DFT results

gas-phase reaction [W(OH)5]2 → 2 W(OH)5
functional: PBE0-D3(BJ)
remark: not checked against measurements; a ground state's spin is unsure
ΔH_diss(298 K): 92.4 kJ mol⁻¹
ΔrS(298 K, 1 bar): 215 J/(mol K)

reaction CH2F⁺(g) → CH2⁺(g) + F(g)
functional: ωB97M-V//ωB97X-D3(BJ)
remark: not checked against measurements
dissociation energy at 0 K: 6.50 eV